Calculated properties

When N on the O site in lanthanum oxyselenide (P-3m1) (defect formation energy minimized over growth conditions) is calculated with r²SCAN with HSE06 band edges, the ΔH_f (E_F = E_VBM + E_g/2) is 0.45 eV. When ZnAl2S4(100) grown on Bi12GeO20(100) is calculated with r²SCAN+rVV10 with HSE06 band edges (remark: this method missed its lab check), the barrier height for electrons going from the substrate to the film is 1.27 eV.